Calculations on HfSnO₄ [#88] with DFT-PBEsol yield a mean electronic relative permittivity of 5.142, a long-wavelength refractive index (mean over directions) of 2.268 and a birefringence (extraordinary less ordinary index) of -0.098.

Calculations on BaTiP2O8 [P-3m1] with LDA+U yield a mean electronic relative permittivity of 3.496, a long-wavelength refractive index (mean over directions) of 1.870 and a birefringence (extraordinary less ordinary index) of -0.055.

With DFT (r2SCAN), we obtain for SiGeO₄ [#30] a mean electronic relative permittivity of 3.680 and a long-wavelength refractive index (mean over directions) of 1.918.

Calculations on Sr2Si2AsP3 [C2] with DFT-PBEsol (remark: doubtful) yield a mean electronic relative permittivity of 10.50 and a long-wavelength refractive index (mean over directions) of 3.240.